crystal & system & theory & remark & result \\
\hline
dissociation of adsorbed OOH into adsorbed OH and O on Ru(0001) & - & RPBE//rev-vdW-DF2 & not checked against measurements; a bond is so stretched that an adsorbate may be little more than its pieces & reaction energy E$_{rxn}$, non-interacting separate adsorbates -3.40 eV \\
reaction MoCp2* → Mo(Cp)* + (Cp)* on Mo(111) & - & r2SCAN+rVV10//rev-vdW-DF2 & this method puts whole depositions too far uphill & reaction energy E$_{rxn}$, non-interacting separate adsorbates -0.63 eV \\
the reaction Al(CH3)3* + RhCl3* → Al(CH3)3Cl* + RhCl2* on Rh(111) & - & optB88-vdW//rev-vdW-DF2 & this method puts whole depositions too far uphill; a pose with a barely broken bond is lower & reaction energy E$_{rxn}$, non-interacting separate adsorbates 0.88 eV \\
bare TiN(100) & reaction Mo(PhEt)2 → C16H19Mo* + H* (by C-H scission, on the surface's metal atoms; Mo(PhEt)2 = bis(ethylbenzene)molybdenum) at a full inhibitor layer of pyridine (bound by pyridine → C5H4N* + ½ H2; 4.5 per nm²), 1.78 nm² cell & rev-vdW-DF2//r2SCAN+rVV10 & not checked against measurements; a structure isn't fully relaxed; other bonds change too; the inhibitors move aside, over an unknown barrier & ΔE, separated reactants → adsorbed products 0.46 eV \\
Langmuir–Hinshelwood step cyclo[CCH$_2$CH$_2$CHCH(O)CH$_2$CH$_2$CH](a) + O(a) → cyclo[CCCH$_2$CH$_2$CH(O)CHCH$_2$CH$_2$](a) + OH(a) over Ir(211) & - & r2SCAN+rVV10//rev-vdW-DF2 & not checked against measurements & reaction energy E$_{rxn}$, non-interacting separate adsorbates -0.45 eV \\
α-cristobalite SiO2(101) with 4.9 F per nm² & ligand transfer F* + Hacac → acac* + HF, which hands acac to a top Si atom (originally bonded to 3 O and 1 F), 1.63 nm² cell & HSE06-D3(BJ)//r2SCAN+rVV10 & not checked against measurements; the product has a lower form & ΔE$_{rxn}$ (separated reactants → separated products) 0.75 eV; energy of the desorbed gaseous product relative to its adsorbed state 0.44 eV \\
monoclinic ZrO$_2$($\bar{1}$11) with a bridging hydroxyl coverage of 4.5 OH/nm² & reaction O-H* + SiH2(NEt2)2 → O-SiH2(NEt2)* + HNEt2 (first ligand exchange), periodic surface cell, 1.33 nm² & RPBE//r2SCAN+rVV10 & not checked against measurements; the by-product is still bonded & reaction energy excluding product desorption (separated reactants to adsorbed products) 0.96 eV; energy needed to release the adsorbed product into the gas phase -0.48 eV \\